crystal  space group  case  theory  result
hexagonal Cl3 P1  P6₃  P = 0.5 GPa  DFT-LDA  lowest Γ-point phonon frequency excluding acoustic modes (imaginary reported as negative) 65.77 cm-1
trigonal Ca1 F6 Na1 Sc1  P3  -  r2SCAN meta-GGA  computed direct band gap 7.092 eV